Calculated properties

Q: What does ωB97M-V/SMD//B3LYP-D4 give for the first transition state for In–As bond cleavage in In(OH)2(H2O)-AsH2 (InAs cluster model) by HCl in water (3 further explicit waters, etchant at 1 mol/L, its parts already together, a path on which the metal first binds the new group; at this point: In-Cl forms and In-O breaks)?
A: The In-As Wiberg bond order (bond to the leaving group) is 0.94, the intrinsic atomic orbital charge on the central In is 1.19 e, the intrinsic atomic orbital charge on the leaving As is -0.14 e and the In-Cl Wiberg bond order (forming bond) is 0.25.